DFT results

## monoclinic In1 Lu3 Te5 (#11), (001)-oriented surface
r2SCAN+rVV10 results
E_surf: 0.25 J/m²

## rhombohedral Cu4 K1 Sn2 (#166), (0001)-oriented surface
r2SCAN results
E_surf: 0.44 J/m²

## cubic Bi2 Pd1 (#225), (331)-oriented surface
r2SCAN+rVV10 results
E_surf: 0.72 J/m²

## CsCl-type YIn, (211)-oriented surface
r2SCAN results
E_surf: 1.02 J/m²

## trigonal Cd2 I6 Mg1 (#162), (0001)-oriented surface
r2SCAN+rVV10 results
E_surf: 0.10 J/m²

## tetragonal Ca2 Sb1 (#139), (001)-oriented surface
PBE results
E_surf: 0.47 J/m²

## hexagonal Co1 Sn1 Th1 (#189), (11-20)-oriented surface, spin-unpolarized
r2SCAN+rVV10 results
E_surf: 1.65 J/m²

## hexagonal Ir3 Si2 Th1 (#191), (11-21)-oriented surface
r2SCAN+rVV10 results
E_surf: 2.00 J/m²

## tetragonal Ga4 Sr1 (#139), (110)-oriented surface
r2SCAN results
E_surf: 0.79 J/m²

## tetragonal Sc1 V4 (#129), (001)-oriented surface
PBE results
E_surf: 0.93 J/m²

## CaAgSi (Imm2), (010) surface
r2SCAN results
E_surf: 0.95 J/m²

## hexagonal Ba3 Ni1 Si1 (#187), (0001)-oriented surface
r2SCAN+rVV10 results
E_surf: 0.36 J/m²